α-cristobalite SiO2(101) with 4.9 single silanols per nm², Sn atom (bonded to 2 Cl, and to O of the surface) of intact adsorbed SnCl2, coverage 0.61 per nm² by r2SCAN+rVV10 → Sn-Cl bond length (min) 2.42 Å, length of the longest tin–chlorine bond 2.44 Å, Sn–O(surf) bond length 2.31 Å, vertical offset Δz from the highest non-H atom of the pre-adsorption surface 2.2 Å